With r2SCAN, we obtain for tetragonal NbCo$_{2}$Pd (P4/mmm) an average Nb Bader charge of 1.29 e, an average Co Bader charge of -0.24 e and an average Pd Bader charge of -0.80 e.